Simulation summary

formula; symmetry; functional; remark; formation enthalpy [eV per atom]
InGaNAs; I212121, orthorhombic; SevenNet-0 (machine-learned potential); -; -0.01
WTaSe4; P-3m1, trigonal; DFT-r2SCAN; doubtful: it includes the strain energy of another functional's geometry; -0.73
Fe5Co2Pt2Mn; P4/mmm; PET-OMat-S (machine-learned potential); -; -0.05
TiMo2N3; P63/mmc, hexagonal; DFT-PBE; -; -0.77
NbMnSi; P-62m; DFT-PBE; -; -0.57
Ru5Co4Ni; P4/mmm, tetragonal; r2SCAN+rVV10; doubtful: it includes the strain energy of another functional's geometry; 0.28
ordered AlP0.5As0.5; Pmn21, orthorhombic; r2SCAN+rVV10; -; -0.66
Si2CO6; C2, monoclinic; PBE+D3; doubtful: it includes the strain energy of another functional's geometry; -2.16